Simulation summary

Nb2W2S6TeSe (Pm, No. 6) was studied in PBE+D3(BJ), where its formation energy from the elements equals -0.9 eV/atom. rhombohedral NaNbO3 (R3c, No. 161) was studied in BLYP (remark: doubtful: it includes the strain energy of another functional's geometry), where its formation energy from the elements equals -2.6 eV/atom. Measurements on NaNbO3 (Pbcm) find a formation enthalpy of -1315.9 kJ/mol (298 K). orthorhombic CrB was studied in r²SCAN (remark: doubtful: it includes the strain energy of another functional's geometry), where its formation energy from the elements equals -0.4 eV/atom. Experiment gives CrB (Cmcm) a formation enthalpy of -75.4 kJ/mol, or -0.391 eV/atom (orthorhombic). Within MACE-MPA-0 (machine-learned potential), MoCr2Ge6 (C222) is found to have a formation energy from the elements of 0.0 eV/atom. Within PET-OMat-S+D3(BJ) (machine-learned potential), In4Se3 (Pnnm) is found to have a formation energy from the elements of -0.4 eV/atom. TiCoGe (P-62m, No. 189) was studied in r²SCAN (remark: doubtful: it includes the strain energy of another functional's geometry), where its formation energy from the elements equals -0.6 eV/atom. Within r2SCAN+rVV10, Se2S7 (P1, No. 1) (remark: doubtful: it includes the strain energy of another functional's geometry) is found to have a formation energy from the elements of 0.0 eV/atom. Within PET-MAD-S 1.6 (machine-learned potential), Zr2CN (P4/mmm, No. 123) is found to have a formation energy from the elements of -1.6 eV/atom. Al2NP (P3m1, No. 156) was studied in PBE+D3(BJ) (remark: doubtful: it includes the strain energy of another functional's geometry), where its formation energy from the elements equals -0.7 eV/atom. Within GGA-PBE, In3Ga2As3Sb2 (R3m, No. 160) is found to have a formation energy from the elements of -0.2 eV/atom. BaCaPd4As4 (I4/mmm) was studied in GGA-PBEsol, where its formation energy from the elements equals -0.7 eV/atom. Within PET-OMAD-S (machine-learned potential), alpha-NaH2N (Fddd, No. 70) is found to have a formation energy from the elements of -0.4 eV/atom. As measured, it has a formation enthalpy of -124 kJ/mol, or -0.321 eV/atom (rhombic, 298 K). Y4O4TeSe (Cmmm) was studied in LAK (remark: doubtful: it includes the strain energy of another functional's geometry), where its formation energy from the elements equals -3.3 eV/atom. NaLaGa8 (C2/m, No. 12) was studied in PET-OMAD-S (machine-learned potential), where its formation energy from the elements equals -0.3 eV/atom. Within GGA-PBEsol, MgVSbO6 (Cm, No. 8) is found to have a formation energy from the elements of -2.0 eV/atom. Ni2P (P-62m) was studied in LAK (remark: doubtful: it includes the strain energy of another functional's geometry), where its formation energy from the elements equals -0.4 eV/atom. As measured, Ni2P (P-62m) has a formation enthalpy of -44 kcal/mol (298 K). Within LDA, a sheet of In2Ga4Se3S3 (Cm, No. 8) (thickness 1 layer) (remark: doubtful: it includes the strain energy of another functional's geometry) is found to have a formation energy from the elements of -0.6 eV/atom. BaCP2 (R-3m, No. 166) was studied in GGA-PBE (remark: doubtful: it includes the strain energy of another functional's geometry), where its formation energy from the elements equals -0.2 eV/atom. Within GGA-PBE, Hf4Al2CN (P-3m1) (remark: doubtful: it includes the strain energy of another functional's geometry) is found to have a formation energy from the elements of -1.0 eV/atom. Within PET-OMat-S+D3(BJ) (machine-learned potential), Ti2N2ClBr (R3m, No. 160) is found to have a formation energy from the elements of -1.6 eV/atom. Within PET-OMat-S (machine-learned potential), a sheet of Sn3S2TeSe3 is found to have a formation energy from the elements of -0.3 eV/atom. Within r²SCAN, a sheet of MoSeTe (P6_3mc, No. 186) (thickness 1 layer) (remark: doubtful: it includes the strain energy of another functional's geometry) is found to have a formation energy from the elements of -0.5 eV/atom. B3P2N (Cmcm, No. 63) was studied in r²SCAN (remark: doubtful: it includes the strain energy of another functional's geometry), where its formation energy from the elements equals -0.4 eV/atom. Ru2GeSi (P21) was studied in GGA-PBE, where its formation energy from the elements equals -0.4 eV/atom. Within LDA, HfSiC2 (R3m, No. 160) (remark: doubtful: it includes the strain energy of another functional's geometry) is found to have a formation energy from the elements of 0.0 eV/atom. Within GGA-PBEsol, InScSe3 (P6_3/mmc, No. 194) is found to have a formation energy from the elements of -0.9 eV/atom. Within GGA-PBEsol, B12GeC2 (Cm, No. 8) is found to have a formation energy from the elements of 0.0 eV/atom. MnP-type RuP was studied in GGA-PBE (remark: doubtful: it includes the strain energy of another functional's geometry), where its formation energy from the elements equals -0.5 eV/atom. A sheet of PdTa2TeS2Se3 was studied in r²SCAN (remark: doubtful: it includes the strain energy of another functional's geometry), where its formation energy from the elements equals -0.8 eV/atom. Within r²SCAN, Ta5NbO15 (P1) is found to have a formation energy from the elements of -3.0 eV/atom. Within GGA-PBEsol, Ti2CrN3 (Immm, No. 71) is found to have a formation energy from the elements of -1.5 eV/atom. CoNiAl2 (P2/m, No. 10) was studied in GGA-PBE, where its formation energy from the elements equals -0.3 eV/atom.